Computed values

La2Pd4Al3Si (#115) by PET-OMat-S (machine-learned potential) -> volume 19.6 Å³/atom
AgCu2Al (#123) by r2SCAN -> volume 13.7 Å³/atom
Hf3ZrIn2C2 (#187) by r2SCAN -> volume 17.7 Å³/atom
VCrP (#162) by SevenNet-l3i5 (machine-learned potential) (remark: doubtful: it relaxed to a cell whose proportions differ from the given one's by over 8%) -> volume 13.6 Å³/atom
Co3Cu5 (#123) by MACE-MPA-0 (machine-learned potential) -> volume 11.6 Å³/atom
MgAl2SiO6 (#146) by r2SCAN -> volume 8.6 Å³/atom
Hf4MoGa (P4/mcc) by PBEsol -> volume 19.5 Å³/atom
Ti2MoNi (#225) by PBEsol -> volume 14.1 Å³/atom
CaLaAuCd (#216) by SCAN+rVV10 -> volume 26.0 Å³/atom
FeAgO4 (#82), +1.6% isotropic strain within the (100) plane by r2SCAN -> volume 14.4 Å³/atom
Ga4B3As7 (#160), +2% isotropic strain within the (0001) plane by HSE06 -> volume 19.4 Å³/atom
Ba2UNiO6 (#225) by Hartree-Fock -> volume 15.2 Å³/atom